Formula & Symmetry & System & Theory & Remark & Result \\
\hline
CdCN2 & R-3m, rhombohedral & uniaxially strained by +0.75% along [11-20] & optB86b-vdW & - & energy relative to the unstrained structure 0.119 meV per atom; axial stress under uniaxial loading (tensile positive) 0.580 GPa \\
TaNbCuAl3 & R3m, rhombohedral & - & PET-MAD-S 1.6 (machine-learned potential) & without LO-TO splitting & top zone-centre optical mode 543 cm⁻¹ \\
GeSe2 & I41/amd, tetragonal & - & DFT (LDA) & - & average volume per atom 21 Å^3/atom \\
Cr2Tl & I4/mmm, tetragonal & - & DFT-r2SCAN & without LO-TO splitting & top zone-centre optical mode 342 cm⁻¹ \\